Computed values

Q: What does ωB97M-V//ωB97X-D3(BJ) give for the gas-phase release of a singly charged fluorine cation from CdF2⁺ to form CdF (remark: not checked against measurements)?
A: The dissociation energy at 0 K is 9.04 eV.

Task: estimate the RPBE result for a 3-atom Sn cluster on Co(0001) (lowest flat-lying form).
Answer: shortest Sn-Sn distance within the cluster 3.19 Å, shortest distance to a surface Co atom 2.57 Å, net Bader charge on the cluster 0.63 e, net Hirshfeld spin moment on the cluster 0.6 μB and adhesion energy against the free cluster frozen in this shape (positive if bound) 5.98 eV

Q: What does r2SCAN on HSE06 geometries give for Mg on Zn's site next to a vacancy of Zn in wurtzite ZnO (space group P63mc) (charge +1, spin 3/2, about Cs symmetry, nucleus: O with 2 Zn at 1.91 Å and 1 Mg at 1.92 Å, 3.44 Å from the atom with the most spin) (remark: in a test radical the isotropic part was over 25% off the all-electron value)?
A: The isotropic ¹⁷O hyperfine coupling a is -10.1 MHz and the axial ¹⁷O hyperfine coupling b (A∥ = a + 2b) is -9.28 MHz.

Task: estimate the DD-PBE0 on HSE06 geometries result for Al on Hf's site in monoclinic HfO2 (space group P21/c) (charge +1, spin 1, about C1 symmetry, nucleus: O with 3 Hf at 2.14 to 2.20 Å, 2.6 Å from the atom with the most spin) (remark: a lower, rearranged state exists).
Answer: isotropic ¹⁷O hyperfine coupling a -23.3 MHz, axial ¹⁷O hyperfine coupling b (A∥ = a + 2b) -58.0 MHz, quadrupole coupling eQVzz/h of ¹⁷O -12.2 MHz and net spin on the atom (in its Voronoi cell) 0.744 electrons